* InGa3Se4 in P21/m, sheet, 1 layer: PBE+D3(BJ) (remark: doubtful) CBM depth below vacuum 4.00 eV